Simulation summary

PtPbAsO6 (P312), neutral H interstitial, 27-atom cell by mTASK => N(E) within ~0.4 eV of EF 0.243 states/eV per atom
CoSn2 (I4/mcm) by DFT (r2SCAN) => N(E) within ~0.4 eV of EF 0.510 states/eV per atom
CCr2Ga MAX phase (P63/mmc, #194), substitutional Ta on the Ga site (TaGa), sublattice concentration 1/8 by AM05 => N(E) within ~0.4 eV of EF 0.853 states/eV per atom, net spin magnetization integrated over the cell 0.010 μ_B, largest local spin magnetic moment μ_spin 0.093 μ_B
GeMnTi (Ima2, #46), substitutional Hf on the Ti site (HfTi) (11-fold site), sublattice concentration 1/12 by DFT (PBEsol) => N(E) within ~0.4 eV of EF 0.754 states/eV per atom, spin polarization near EF -32.77 %, net spin magnetization integrated over the cell 14.53 μ_B, largest local spin magnetic moment μ_spin 2.013 μ_B
B12BaY (P4/mmm, #123) by DFT (PBEsol) => N(E) within ~0.4 eV of EF 0.069 states/eV per atom
CMoTi (I41md, #109), substitutional vanadium on the Mo site, sublattice concentration 1/10 by DFT (PBEsol) => N(E) within ~0.4 eV of EF 0.645 states/eV per atom
L12 FePt3 (Pm-3m), Hf substituting for Pt, 1 in 24 by DFT (PBEsol) (remark: not the ground state) => N(E) within ~0.4 eV of EF 1.017 states/eV per atom, spin polarization near EF -43.56 %, largest local spin magnetic moment μ_spin 3.231 μ_B
Ta2Ru3Co3 (P4mm) by AM05 => N(E) within ~0.4 eV of EF 1.148 states/eV per atom
MoAl5 (P6322), Bi substituting for Mo, 1 in 8 by r2SCAN+SOC => N(E) within ~0.4 eV of EF 0.301 states/eV per atom
TaNbInC (P-6m2), neutral Ta-on-In antisite (next to 6 In and 6 Ta), 32-atom cell by hybrid DFT (HSE06) => N(E) within ~0.4 eV of EF 0.311 states/eV per atom
Hf3N7Ti4 (I4mm, #107), substitutional C on the N site (CN) (site 1 of 7), 14.3% C doping by DFT (PBEsol) => N(E) within ~0.4 eV of EF 0.344 states/eV per atom
NbTiZn4 (F-43m, #216) by hybrid DFT (HSE06) => N(E) within ~0.4 eV of EF 0.761 states/eV per atom